Simulation summary

HSE06 run on Cs2NaMnH6 (P-3m1), (11-20) surface, 12.4 Å film finished: ionization potential = 3.0 eV
PBEsol run on CaO4Cl2, neutral V_{O} defect in a sheet, 28 atoms per supercell (remark: doubtful) finished: ionization potential = 4.6 eV
LDA run on orthorhombic BaSnS3 (Pnma, #62), (0 0 1)-oriented surface, 7.3 Å thick layer finished: ionization potential = 4.4 eV
HSEsol run on orthorhombic Hg3STe2 (Imm2, #44), (0 1 0)-oriented surface, 13.4 Å thick layer finished: ionization potential = 5.3 eV
HLE16 run on orthorhombic Ga2Te5 (Cmc21, #36), ultrathin sheet, 1L finished: ionization potential = 6.2 eV
optPBE-vdW run on 4H-AgI (P63mc), sheet, 4 layers (remark: doubtful) finished: ionization potential = 5.8 eV
HSE06 run on CdHgSeTe (Pmc21), (010) surface, 7.7 Å film finished: ionization potential = 5.5 eV
PBEsol run on orthorhombic Cs2Te3 (Immm, #71), (1 0 0)-oriented surface, 8.8 Å thick layer finished: ionization potential = 3.4 eV